Formula, Space group, Theory, Bulk modulus [GPa]
IrMo2O6, P42/mnm, DFT (r2SCAN), 287
CuLuO3, Pnma, r2SCAN+U, 152
AlRhF6, Fm-3m, DFT (r2SCAN), 129
C8Hf4InNb6Sn4, P2/m, DFT (r2SCAN), 111
InCrS2, P2/c, DFT (r2SCAN), 62
B2BeO4, R-3, DFT (r2SCAN), 267
CuKTe, P213, DFT (PBEsol), 32
Lu2Os, I4/mmm, DFT (r2SCAN), 76